First-principles data

formula  system  method  remark  result
β-Si3N4(0001) with 6.0 NH2 and 6.0 NH per nm²  C atom (in C4H12NSi; bonded to 3 H and C; one of 2 alike) of the adsorbed product of the step N-H* + SiH2(NEt2)2 → N-SiH2(NEt2)* + HNEt2, coverage 0.67 per nm²  r2SCAN ΔSCF on r2SCAN+rVV10 geometries  its lab check passed, but had no case like this; the product may have lower forms  binding energy E_b of the carbon 1s level with respect to the vacuum level of the surface without adsorbates (calibrated to one measured line) 289.32 eV
non-crystalline SiO₂ carrying 4.1 fluorine atoms per nm² of surface  C atom (in C2H4O; bonded to 3 H and C) of reacted MeCHO (inserted into a surface Si-O bond), coverage = 0.69/nm2  r2SCAN ΔSCF on r2SCAN+rVV10 geometries  its lab check passed, but had no case like this; one small patch, and a learned potential made the glass; the surface is metastable, as it has a lower form; other products may be lower  binding energy E_b of the carbon 1s level with respect to the vacuum level of the surface without adsorbates (calibrated to one measured line) 290.62 eV
bare Ru(0001) surface  C atom (bonded to 2 O and C) of intact adsorbed tBuCOOH, coverage = 0.99/nm2  RPBE ΔSCF on r2SCAN+rVV10 geometries  its lab check passed, but had no case like this  E_B(C 1s) (E_F = 0, calibrated to one experimental line) 287.18 eV
hydroxylated monoclinic ZrO2(-111), with 4.5 bridging OH per nm²  C atom (in C6H13S; bonded to 2 H, C and S) of reacted HexSH (split into C6H13S (on Zr) and H (on O)), coverage 0.75 per nm²  PBEsol ΔSCF on r2SCAN+rVV10 geometries  its lab check passed, but had no case like this; other products may be lower  binding energy E_b of the carbon 1s level with respect to the vacuum level of the surface without adsorbates (calibrated to one measured line) 289.43 eV
Mo(110), with half a layer of O in threefold hollows (2×1)  C atom (bonded to 3 H and O; C-O 1.40 Å; one of 2 alike) of intact adsorbed Hf(OMe)4, coverage 0.89 per nm²  PBEsol ΔSCF on r2SCAN+rVV10 geometries  its lab check passed, but had no case like this; the hole is probably overscreened in this small cell  E_B(C 1s) (E_F = 0, calibrated to one experimental line) 286.39 eV
hydroxylated α-Al2O3(0001), with 15.3 bridging OH per nm²  C atom (in a molecule with no bond to the surface; bonded to 3 H and C) of intact adsorbed EtOH, coverage 0.73 per nm²  PBEsol ΔSCF on r2SCAN+rVV10 geometries  -  binding energy E_b of the carbon 1s level with respect to the vacuum level of the surface without adsorbates (calibrated to one measured line) 289.74 eV
gaseous bis(tert-butylimido)bis(dimethylamido)tungsten (W(NtBu)2(NMe2)2)  C atom (bonded to N and 3 C; one of 2 alike), free gas-phase molecule  HSE06 ΔSCF on r2SCAN+rVV10 geometries  its lab check passed, but lacked some of these elements  C 1s BE (vs. E_vac, one-point calibration to experiment) 291.08 eV; C 1s binding energy shift relative to C bonded to 4 H in gas-phase CH₄ 0.24 eV
bare Si(100) in the p(2×2) buckled-dimer reconstruction  C atom (in C5H7O; bonded to H and 2 C) of reacted acetylacetone (enol) (split into C5H7O (on Si) and OH (on Si)), coverage = 0.85/nm2  r2SCAN ΔSCF on r2SCAN+rVV10 geometries  other products may be lower; less sure, as electrons probably drifted into a level that the hole pulls down  binding energy E_b of the carbon 1s level with respect to the vacuum level of the surface without adsorbates (calibrated to one measured line) 289.65 eV
Ir(111) slab with a p(2×2) array of O adatoms in threefold fcc positions (¼ monolayer)  C atom (in C3H5O; bonded to 2 H and 2 C) of reacted EtCOOH (split into C3H5O (on Ir and O) and OH (on Ir)), coverage = 0.98/nm2  PBEsol ΔSCF on r2SCAN+rVV10 geometries  its lab check passed, but had no case like this; other products may be lower  E_B(C 1s) (E_F = 0, calibrated to one experimental line) 284.66 eV
bare amorphous InGaZnO4  C atom (bonded to 3 H and C; 0.2 Å above the adsorbate-free surface's top heavy atom; one of 2 alike) of intact adsorbed InEt3, coverage 0.86 per nm²  PBEsol ΔSCF on r2SCAN+rVV10 geometries  its lab check passed, but had no case like this; one small patch, and a learned potential made the glass; at best metastable, as a reacted form is lower  binding energy E_b of the carbon 1s level with respect to the vacuum level of the surface without adsorbates (calibrated to one measured line) 290.08 eV
SiO₂-covered 4H-SiC(112̄0)  mean line of the regular C atoms inside the 4H-SiC in a stack  PBEsol ΔSCF on HSE06 geometries  one small model of the interface  XPS binding energy of C 1s with respect to the valence band edge of 4H-SiC, calibrated to a single experimental line 282.27 eV
clean GaN(101̄0) slab  C atom (in CH3; bonded to 3 H, and to Ga of the surface) of reacted SiMe3(NMe2) (split into C4H12NSi (on Ga and N) and CH3 (on Ga)), coverage = 1.01/nm2  r2SCAN ΔSCF on r2SCAN+rVV10 geometries  its lab check passed, but had no case like this; other products may be lower  binding energy E_b of the carbon 1s level with respect to the vacuum level of the surface without adsorbates (calibrated to one measured line) 288.60 eV
clean TiN(100) slab  C atom (bonded to 3 H and N; one of 8 alike) of intact adsorbed Hf(NMe2)4, coverage = 0.86/nm2  RPBE ΔSCF on r2SCAN+rVV10 geometries  its lab check passed, but had no case like this; the hole is probably overscreened in this small cell  E_B(C 1s) (E_F = 0, calibrated to one experimental line) 286.55 eV
clean RuAl(110) slab  C atom (in C11H22HfN3; bonded to H and 2 C, and to Ru of the surface; one of 2 alike) of reacted HfCp(NMe2)3 (split into C11H22HfN3 (on Al and Ru) and H (on Ru)), coverage = 1.00/nm2  PBEsol ΔSCF on r2SCAN+rVV10 geometries  its lab check passed, but had no case like this; other products may be lower  E_B(C 1s) (E_F = 0, calibrated to one experimental line) 284.09 eV
gaseous methanethiol (MeSH)  C atom (bonded to 3 H and S), free gas-phase molecule  HSE06 ΔSCF on r2SCAN+rVV10 geometries  -  C 1s BE (vs. E_vac, one-point calibration to experiment) 291.60 eV; C 1s binding energy shift relative to C bonded to 4 H in gas-phase CH₄ 0.76 eV
bare Rh(111) surface  C atom (in C2H6N; bonded to 3 H and N; one of 2 alike) of reacted Sn(NMe2)4 (split into C6H18N3Sn (on Rh) and C2H6N (on Rh)), coverage = 1.01/nm2  RPBE ΔSCF on r2SCAN+rVV10 geometries  its lab check passed, but had no case like this; other products may be lower  E_B(C 1s) (E_F = 0, calibrated to one experimental line) 285.21 eV
gaseous bis(cyclopentadienyl)dimethylzirconium (ZrCp2Me2)  C atom (bonded to H, 2 C and Zr; one of 10 alike), free gas-phase molecule  HSE06 ΔSCF on r2SCAN+rVV10 geometries  its lab check passed, but lacked some of these elements  C 1s BE (vs. E_vac, one-point calibration to experiment) 290.18 eV; C 1s binding energy shift relative to C bonded to 4 H in gas-phase CH₄ -0.66 eV
bare W(110) surface  C atom (bonded to H, 2 C and Ru, and to W of the surface; one of 2 alike) of intact adsorbed Ru(EtCp)2, coverage = 0.88/nm2  r2SCAN ΔSCF on r2SCAN+rVV10 geometries  its lab check passed, but had no case like this; partly dissociated, with a bond stretched by over 18%  E_B(C 1s) (E_F = 0, calibrated to one experimental line) 284.46 eV